Simulation summary

Q: What does LAK give for Li3Cl2I in I4/mmm?
A: The CBM effective mass is 0.50 m0.

Task: estimate the DFT-LDA result for As1 F1 Pt1 in P3m1, no. 156.
Answer: CBM effective mass 0.77 m0

Q: What does GGA-PBEsol give for Cd3 S4 Te1 Zn2 in I-4m2, no. 119?
A: The CBM effective mass is 0.10 m0.

Task: estimate the GGA-PBE result for Al1 Ga3 In2 N6 in P1, no. 1.
Answer: CBM effective mass 0.15 m0

Task: estimate the LDA+U result for O6 Pb1 Sn1 Ti1 Zr1 in R3m, no. 160.
Answer: CBM effective mass 1.10 m0

Task: estimate the revPBE result for a nanosheet of Pt2 S2 Se4 Ti1.
Answer: CBM effective mass 0.90 m0

Q: What does GGA-PBE give for ordered AlP0.5As0.5 in R3m, no. 160?
A: The CBM effective mass is 0.33 m0.

Task: estimate the rSCAN result for ordered SrTe0.25Se0.75 in Pm-3m, no. 221.
Answer: CBM effective mass 0.37 m0

Q: What does r2SCAN+D3(BJ) give for ordered In0.75Ga0.25Se in Pm, no. 6?
A: The CBM effective mass is 0.11 m0.

Q: What does GGA-PBEsol give for Ga1 Hg2 In3 Se8 in C2, no. 5?
A: The CBM effective mass is 0.08 m0.

Q: What does r²SCAN give for Cd1 Hg1 Mg1 Te3 in C222, no. 21?
A: The CBM effective mass is 0.10 m0.

Q: What does DFT-LDA give for Br3 Cl3 Cs2 Pb2 in Fmmm, no. 69?
A: The CBM effective mass is 0.19 m0.